Simulation summary

With r²SCAN+rVV10, we obtain for K2MgHgI6 (space group P1) a formation energy of -1.10 eV per atom.
With r²SCAN, we obtain for La3Ni2In3 (space group P-62m) an interband ε2 (3 eV) of 14 and an interband ε2 (5 eV) of 5.5.
Calculations on Sc4FeAu3 (space group P4/mmm) with r²SCAN yield a unscreened plasma energy of free electrons of 5.10 eV, a least unscreened plasma energy over polarisations of 4.05 eV, a lowest plasmon of 12.37 eV, a plasmonic quality −ε1/ε2 at 633 nm of 0.49, a sunlight absorbed by an opaque piece of 41 % and a daylight through a 10 nm film of 51 %.
With r²SCAN+rVV10, we obtain for TlCaSBr (space group R3m) a computed least direct gap with spin-orbit coupling of 3.12 eV.
Calculations on CsRbHgBr4 (space group P21/m) with r²SCAN+rVV10 yield an electron density of states mass of 0.52 m_e, an effective density of conduction states at 300 K of 9.4e+18 per cm³, a distance to the next conduction band of 0.57 eV, a hole mass of 1.1 m_e, a hole density of states mass of 2.5 m_e and an effective density of valence states at 300 K of 9.8e+19 per cm³.
Calculations on LaNiAsN (space group P4/nmm) with r²SCAN (remark: metallic, and in good metals electrons carry most of the heat) yield a bulk over shear modulus of 1.96, a longitudinal sound speed of 5.58 km/s, a transverse sound speed of 3.08 km/s, a mean sound speed of 3.43 km/s, a Debye temperature of 405 K and a minimum lattice thermal conductivity of 1.0 W/(m K).
Calculations on SrP7 (space group P21/c) with r²SCAN yield an elastic constant (C11) of 62.3 GPa, an elastic constant (C12) of 27.4 GPa, an elastic constant (C13) of 27.5 GPa, an elastic constant (C22) of 125 GPa, an elastic constant (C23) of 20.6 GPa and an elastic constant (C33) of 61.8 GPa.
With r²SCAN+rVV10, we obtain for Ba5Ge2Br2 (space group Cmce) a mean Bader basin volume (Ba) of 32.6 Å³, a mean Bader basin volume (Ge) of 47.0 Å³ and a mean Bader basin volume (Br) of 47.2 Å³.
With r²SCAN, we obtain for Cu6InGe (space group P-6m2) a mean Bader charge (Cu) of -0.04 e, a mean Bader charge (In) of 0.33 e and a mean Bader charge (Ge) of -0.11 e.
Calculations on C11H12N2O2 (space group P21) with r²SCAN+rVV10 yield a volume of 8.8 Å³ per atom.
Calculations on NiRhZn (space group P-3m1) with r²SCAN yield a net magnetic moment of 0.36 μB per atom.
With r²SCAN+rVV10 shifted to the HSE06 gap, we obtain for ordered CaI1.5Br0.5 (space group P-3m1) a refractive index at 589 nm (across c) of 1.94 and a refractive index at 589 nm (along c) of 1.92.
With r²SCAN, we obtain for Ba3PdIn3Sn2 (space group P-62m) a field gradient Vzz (Ba) of 5.81 ×10²¹ V/m², a field gradient's asymmetry (Ba) of 0.08, a quadrupole coupling size (Ba) of 33.2 MHz, a highest NQR line (Ba) of 16.6 MHz, a field gradient Vzz (Pd) of -6.04 ×10²¹ V/m² and a field gradient's asymmetry (Pd) of 0.00.
Calculations on RuPd4 (space group I4/m) with r²SCAN yield a net magnetic moment of 0.00 μB per atom.
Calculations on SrAgAl2 (space group Cmcm) with r²SCAN yield a wavelength (dip in reflectance) of 630 nm and a reflectance (dip in reflectance) of 47 %.
Calculations on CsTl2AcBr6 (space group R3) with r²SCAN+rVV10 yield a distance to the next valence band of 0.53 eV.
With r²SCAN, we obtain for rock salt PaC a states at the Fermi level of 0.77 per eV per atom.
With r²SCAN+rVV10, we obtain for Sc3Bi2 (space group P4/m) a mean Bader basin volume (Sc) of 14.7 Å³ and a mean Bader basin volume (Bi) of 42.3 Å³.
With r²SCAN, we obtain for La4Si2O7S3 (space group I41/amd) an electrons per atom (filled shells, La 5d) of 1.4, a band centre from the valence band top (filled shells, La 5d) of -3.33 eV, an electrons per atom (filled shells, La 4f) of 0.2, a band centre from the valence band top (filled shells, La 4f) of -2.26 eV, an electrons per atom (filled shells, Si 3p) of 0.9 and a band centre from the valence band top (filled shells, Si 3p) of -5.68 eV.
With r²SCAN+rVV10 shifted to the HSE06 gap, we obtain for Tl4GeSiSe6 (space group P1) a refractive index at long wavelengths of 2.85, an electronic permittivity of 8.12, a refractive index at 589 nm of 3.41, a birefringence at long wavelengths of 0.259, a birefringence at 589 nm of 0.632 and an onset of direct absorption at 1 per μm of 2.10 eV.
Calculations on SrAg2PuCl8 (space group P-1) with r²SCAN+rVV10 shifted to the HSE06 gap yield a refractive index at long wavelengths of 2.19, an electronic permittivity of 4.78, a refractive index at 589 nm of 2.00, a birefringence at long wavelengths of 0.325, a birefringence at 589 nm of 1.731 and an onset of direct absorption at 1 per μm of 1.22 eV.
Calculations on WNi2Rh (space group I-4m2) with r²SCAN yield a nearest neighbours (Ni–Rh) of 2.59 Å and a nearest neighbours (W–Ni) of 2.59 Å.
Calculations on Zr3Fe3CuGe2 (space group P-62m) with r²SCAN yield a site moments (Zr) of -0.22 μB, a site moments (Fe) of 2.90 μB and a site moments (Cu) of 0.03 μB.
With r²SCAN, we obtain for Sr2Ni4Sb3As (space group P-4m2) a quadrupole coupling size (As) of 102 MHz and a highest NQR line (As) of 51.0 MHz.
With HSE, we obtain for Hf2ZrNi2Pt2As4 (space group Pm) a computed band gap of 0.00 eV.
With r²SCAN+rVV10, we obtain for Ca2CdSnCl8 (space group P2/m) a mean Bader basin volume (Ca) of 13.2 Å³, a mean Bader basin volume (Cd) of 16.0 Å³, a mean Bader basin volume (Sn) of 22.3 Å³ and a mean Bader basin volume (Cl) of 32.5 Å³.
Calculations on PmBiO4 (space group C2/c) with r²SCAN yield a nearest neighbours (Bi–O) of 2.03 Å and a nearest neighbours (Pm–O) of 2.36 Å.
Calculations on kingite (Al3(PO4)2F3·7H2O) with r²SCAN+rVV10 yield a gap slope with pressure of 115 meV/GPa, a computed gap slope with log volume of -6.32 eV, a computed least direct gap slope with log volume of -6.42 eV and a hydrostatic bulk modulus of 54.8 GPa.
Calculations on LiMnO4 (space group Cmcm) with r²SCAN yield a mean Bader basin volume (Li) of 3.1 Å³, a mean Bader basin volume (Mn) of 7.0 Å³ and a mean Bader basin volume (O) of 15.3 Å³.
With r²SCAN, we obtain for MgSO4 (space group I-4) an energy above hull of 63 meV/atom, a cohesive energy of 4.73 eV/atom and a density of 1.96 g/cm³. In the lab, MgSO4 (orthorhombic) shows a density of 2.908 g/cm³ (calculated crystallographic density). In the lab, MgSO4 (phase not stated) shows a cohesive energy of 4.668 eV per atom (from formation enthalpy).
With r²SCAN+rVV10, we obtain for K3GdBr6 (space group C2) a computed least direct gap of 3.74 eV.
Calculations on Cs4Re6S13 (space group C2/c) with r²SCAN+rVV10 yield a mean Bader basin volume (Cs) of 35.9 Å³, a mean Bader basin volume (Re) of 13.4 Å³ and a mean Bader basin volume (S) of 26.7 Å³.